Computed values

Compound, Space group, Case, Functional, Remark, Result
Re4S3Se2Te3, Cm, -, DFT-PBE, -, electronic density of states near the Fermi level (within about 0.4 eV) 0.310 states/eV per atom
Ca2As5P, Cm, -, optB88-vdW, -, electronic density of states near the Fermi level (within about 0.4 eV) 0.124 states/eV per atom; alloy formation enthalpy from the C2/m parent compounds CaAs3 and CaP3 8.748 meV atom⁻¹
PtCuAl4, R-3m, -, DFT (LDA), -, electronic density of states near the Fermi level (within about 0.4 eV) 0.347 states/eV per atom
TaW2MoS8, P1, -, DFT-PBE, doubtful, electronic density of states near the Fermi level (within about 0.4 eV) 0.239 states/eV per atom
PdPtSbBi, P3m1, -, DFT-PBE, -, electronic density of states near the Fermi level (within about 0.4 eV) 0.542 states/eV per atom
HfWO4, P4/mmm, "La substitutional on Hf (LaHf), on 1 of 4 sublattice sites", DFT (LDA), -, electronic density of states near the Fermi level (within about 0.4 eV) 0.515 states/eV per atom
LaFeSi, P4/nmm, "neutral Fe vacancy, 24-atom cell", DFT (LDA), -, electronic density of states near the Fermi level (within about 0.4 eV) 0.921 states/eV per atom
GeSSe, P-3m1, -, DFT (LDA), -, electronic density of states near the Fermi level (within about 0.4 eV) 0.227 states/eV per atom
Ge5C, P3m1, "neutral C monovacancy (VC), cell size N_atoms = 24", GFN1-xTB (tight binding), -, electronic density of states near the Fermi level (within about 0.4 eV) 0.276 states/eV per atom
HfVO4, P21/c, -, DFT-PBEsol, -, electronic density of states near the Fermi level (within about 0.4 eV) 0.419 states/eV per atom; spin polarization ratio near the Fermi energy 95.49 %; largest on-site spin moment 0.783 μ_B
La7RuPdTe2, Cm, "neutral La monovacancy (VLa) (site 1 of 7), cell size N_atoms = 33", r2SCAN+rVV10, "doubtful: the average over energy may be far from the value at the Fermi level itself, and can even change the other way", electronic density of states near the Fermi level (within about 0.4 eV) 0.925 states/eV per atom
Co4GeSi3, Amm2, -, DFT-PBEsol, -, electronic density of states near the Fermi level (within about 0.4 eV) 0.705 states/eV per atom; spin polarization ratio near the Fermi energy -4.87 %; largest on-site spin moment 0.454 μ_B
Y2PCl3, P4/mmm, "S substituting for P, 1 in 4", DFT-r2SCAN, -, electronic density of states near the Fermi level (within about 0.4 eV) 0.101 states/eV per atom
WMo2ReS8, -, "Nb substitutional on Mo (NbMo) (site 2 of 2) in a sheet, dopant: Nb, 25%", DFT-PBE, -, electronic density of states near the Fermi level (within about 0.4 eV) 0.126 states/eV per atom
Zr3TaC4, R-3m, "neutral antisite Zr on the Ta sublattice (ZrTa), cell size N_atoms = 32", SCAN, -, electronic density of states near the Fermi level (within about 0.4 eV) 0.184 states/eV per atom
Fe2Co2PtNi7, Pmm2, "Cu substitutional on Ni (CuNi) (site 4 of 7), dopant: Cu, 14.3%", DFT-PBE, -, electronic density of states near the Fermi level (within about 0.4 eV) 0.988 states/eV per atom; spin polarization ratio near the Fermi energy -57.66 %; total magnetization of the cell 13.04 μ_B; largest on-site spin moment 2.816 μ_B